Within hybrid DFT (HSE06), Mo₃Au₂ (I4/mmm, tetragonal) is found to have a density of states within about 0.2 eV of the Fermi level of 0.439 states/eV per atom, a shear modulus (Hill average) of 78.12 GPa, a Young's modulus (Hill average) of 206.3 GPa, an elastic constant C11 of 256.7 GPa, an elastic constant C12 of 185.5 GPa and an elastic constant C13 of 137.6 GPa. Rb₂PdAuF₆ (Fm3̄m, cubic) was studied in DFT (r2SCAN) (remark: doubtful), where its mean distance from the Au site to its 6 nearest neighbours equals 2.290 Å. Within DFT-PBEsol, Li₂TlAsCl₆ (R3̄, rhombohedral) is found to have a static dielectric constant of 19. Within hybrid DFT (HSE06), Sc₂SbTe (P6̄m2, hexagonal) (in the unit cell of Sc₂SbSe) is found to have a calculated band gap of 0.0 eV. Within DFT (r2SCAN), Ba₃Ti₂S₇ (I4/mmm, tetragonal) is found to have a volume of 24 Å³ per atom. Within DFT (r2SCAN), WNi2Cu (P4/mmm) is found to have a resistivity at 300 K of 9 μΩ cm. Within DFT (r2SCAN), Ti₂TaSi₃ (Pmmm, orthorhombic) is found to have a density of states within about 0.2 eV of the Fermi level of 0.590 states/eV per atom and a resistivity times mean free path, ρλ (mean over directions) of 8.386 10⁻¹⁶ Ω m². Sc₃Te (Cmcm, orthorhombic) was studied in rMS-RPBEl, where its density of states within about 0.2 eV of the Fermi level equals 1.140 states/eV per atom. Ni₃AuSn₂ (P6/mmm, hexagonal) was studied in PBEsol+DMFT, where its largest lasting moment of a d shell in the paramagnet equals 0.097 μB, its largest instantaneous moment of a d shell equals 0.972 μB and its mass enhancement of the quasiparticles equals 1.407. Within EV93, CaGeF₄ (Amm2, orthorhombic) is found to have a calculated band gap of 4.3 eV. L12 CrPd₃ (ε = -1.5% along [001], all other strain components zero) was studied in DFT-PBEsol, where its density of states within about 0.4 eV of the Fermi level equals 1.135 states/eV per atom, its highest zone-centre vibration of the computed cell equals 268.5 cm⁻¹, its largest spin moment on one atom equals 2.971 μB, its energy relative to the unstrained cell equals 2.493 meV/atom and its uniaxial stress, positive in tension equals -3.921 GPa. Within DFT-PBEsol, Mn4Fe2GeSi (P-4m2) (remark: doubtful) is found to have a density of states within about 0.2 eV of the Fermi level of 0.393 states/eV per atom, a spin polarisation near the Fermi level of 65.64 %, a shear modulus (Hill average) of 133.1 GPa, a Young's modulus (Hill average) of 337.2 GPa, an elastic constant C11 of 445.1 GPa and an elastic constant C12 of 95.17 GPa. NiAgCu₃ (Imm2, orthorhombic) (biaxially strained by -1.5% in the (001) plane) was studied in DFT (r2SCAN), where its lattice constant a equals 2.663 Å, its lattice constant b equals 3.251 Å, its lattice constant c equals 14.25 Å, its density equals 9.617 g/cm³, its mean distance to the nearest neighbour equals 2.495 Å and its shortest distance from Ag to its first shell of neighbours equals 2.663 Å. Ba2Ca2AgAu3Bi4 (Cm) was studied in hybrid DFT (HSE06) (remark: doubtful: it includes the strain energy of another functional's geometry), where its energy of mixing from BaCaAu2Bi2 and BaCaAg2Bi2 in the P-3m1 structure equals 3.002 meV/atom. Within DFT-PBEsol, Ca₃In₂As₄ (C2/m, monoclinic) is found to have a shear modulus (Hill average) of 22.18 GPa, a Young's modulus (Hill average) of 55.05 GPa, a highest zone-centre vibration of the computed cell of 228.8 cm⁻¹, a Poisson's ratio (Hill average) of 0.241, a longitudinal speed of sound in a polycrystal of 3.838 km/s and a transverse speed of sound in a polycrystal of 2.242 km/s. Within DFT-PBEsol, BaCN2 (R-3m) (-1% biaxial strain in the (0001) plane) is found to have a volume of 20 Å³ per atom. LuNbO₄ (C2/m, monoclinic) was studied in hybrid DFT (HSE06), where its calculated band gap equals 4.9 eV. In₂Al₅Sb₄As₃ (R3m, rhombohedral) (at 2 gigapascals) was studied in hybrid DFT (HSE06) (remark: without LO-TO splitting), where its highest zone-center phonon frequency equals 384 cm⁻¹. Within DFT (r2SCAN), MgAc₂O₄ (I4/mmm, tetragonal) (remark: without LO-TO splitting) is found to have a highest zone-center phonon frequency of 656 cm⁻¹. Within r²SCAN+D3(BJ), Na2Pd3O4 (Immm) (+1% uniaxial strain along [001]) is found to have a calculated smallest direct gap of 0.608 eV. Within PET-OMat-S (machine-learned potential), TaPd₂Al (P4/mmm, tetragonal) (biaxially strained by +2% in the (001) plane) is found to have a lowest optical phonon at the zone centre (negative if imaginary) of 103.4 cm⁻¹. Within hybrid DFT (HSE06), Cd₆ZnS₂Se₅ (R3m, rhombohedral) is found to have a volume of 27 Å³ per atom. Within DFT-PBEsol, Ba₃Zn₂Sb₄ (C2/m, monoclinic) is found to have a bulk modulus of 36 GPa. K₂PdO₃ (C2/m, monoclinic) was studied in GW (G₀W₀@r²SCAN), where its calculated band gap equals 2.0 eV. Within vdW-DF2, Ba2Ga2AlSi (P-4m2) (remark: doubtful: it includes the strain energy of another functional's geometry) is found to have an energy of mixing from BaGaAl and BaGaSi in the P4/nmm structure of 9.122 meV/atom. MgHg₂Te₃ (Imm2, orthorhombic) was studied in DFT (r2SCAN), where its mean electron effective mass equals 0.06 electron masses. Within optPBE-vdW, MgCoGe (P4/nmm, tetragonal) (biaxially strained by +0.75% in the (001) plane) is found to have a lowest optical phonon at the zone centre (negative if imaginary) of 134.7 cm⁻¹. Within hybrid DFT (HSE06), FrMnCl3 (P63/mmc) (remark: not the ground state) is found to have a volume of 31 Å³ per atom. DyPtSb (F4̄3m, cubic) was studied in hybrid DFT (HSE06), where its density of states within about 0.4 eV of the Fermi level equals 1.309 states/eV per atom, its spin polarisation near the Fermi level equals -99.47 % and its largest spin moment on one atom equals 5.018 μB. HfIr₂B₂ (I4/mmm, tetragonal) was studied in hybrid DFT (HSE06), where its formation energy equals -0.8 eV per atom. Within DFT-PBEsol, Ca₃SnF₂ (Cmcm, orthorhombic) (under biaxial strain of +1.6% in the (001) plane, other dimensions fixed) (remark: without LO-TO splitting) is found to have a highest zone-center phonon frequency of 389 cm⁻¹. MgAg₂Al₂ (C2/m, monoclinic) (at 4.5 gigapascals) was studied in DFT (r2SCAN), where its lattice constant a equals 13.07 Å, its lattice constant b equals 4.412 Å, its lattice constant c equals 2.944 Å, its density equals 5.888 g/cm³, its mean distance to the nearest neighbour equals 2.684 Å and its shortest distance from Ag to its first shell of neighbours equals 2.619 Å.